First-principles data

formula, space group, system, theory, remark, largest spin moment on one atom [μB]
SrPuO4, R-3m, "(11-20) surface, 5.8 Å film", LDA+U, -, 2.816
infinite-layer NiLaO2, -, "Cr_Ni, on 1 of 8 sublattice sites", r2SCAN, "doubtful: differences from other cells or methods may come from unequal k-meshes, smearings or other settings", 2.735